Si (silicon), interstitial C atom next to an interstitial O atom (C_i–O_i), M_tot = 1 μ_B at q = +1, M_tot = 0 μ_B at q = 0 by HISS (remark: such barriers missed their lab check, and real ones can be far lower) → height of the crossing point above the initial-state minimum in the configuration coordinate diagram, electron capture at q = +1 1.02 eV, Marcus-theory energy barrier to electron capture, initial charge +1 0.96 eV, classical activation energy for hole capture at charge 0, from the CC diagram 0.49 eV, Marcus-theory energy barrier to hole capture, initial charge 0 0.37 eV
rock-salt MgO with 4 Be for Mg in 16 formula units, one quasi-random cell, (001) film clamped to the lattice of NbN, space group P1, pseudocubic axes a ≤ b by PBEsol (remark: the same calculation in r2SCAN+rVV10 missed its lab check; the rock-salt cell is far from its ideal form; r2SCAN+rVV10 missed a lab check of how strain shifts anatase's soft mode) → frequency of the soft mode polarized along a 169 cm⁻¹, soft-mode wavenumber along b 114 cm⁻¹, soft TO mode frequency for E ∥ c 566 cm⁻¹, soft-mode share of the a-axis lattice permittivity 0.09, soft-mode share of the b-axis lattice permittivity 0.15, soft-mode fraction of the ionic dielectric constant along c 0.10
reaction Mo((CH3)3CN)2(N(CH3)2)2* → Mo((CH3)3CN)(N(CH3)2)2* + (CH3)3CN* on Mo(110) precovered with 3.4 C2H5 per nm², 1.75 nm² surface supercell by harmonic transition-state theory on rev-vdW-DF2 (remark: this method missed its lab check on clean surfaces' barriers; the layer rearranges into a higher form than its reference, and a lower one may exist; may be too fast, as any rise to the separated fragments isn't counted) → log10 of the forward rate constant in s⁻¹ at 200 °C 6.5, log10 of the forward rate constant in s⁻¹ at 300 °C 7.8, log10 of the forward rate constant in s⁻¹ at 400 °C 8.6
oxygen at the coincidence-lattice interface of copper (111) with the nitrogen-terminated (0001) face of WC-type TaN, minimum-energy site, areal solute density 1/0.66 nm⁻², commensurate 4:3 surface cells, θ = 30°, ε(TaN) = -0.6%, -0.6% by r²SCAN (remark: an idealized interface, with no sites tried inside the TaN) → closest O-Cu separation at the solute atom 1.93 Å, closest O-N separation at the solute atom 2.65 Å, Bader charge on the O solute atom -1.11 e, Voronoi volume of the O solute 9.8 Å³